Simulation summary

## ZrNi (space group P-6m2), at 7.5 GPa
PBE results
remark: doubtful: it includes the strain energy of another functional's geometry
H − H(P4/nmm): 176.5 meV atom⁻¹